{"formula": "InCuS", "sg": "R-3m, rhombohedral", "xc": "SG4", "remark": "doubtful: it includes the strain energy of another functional's geometry", "E_f [eV/atom]": 0.03}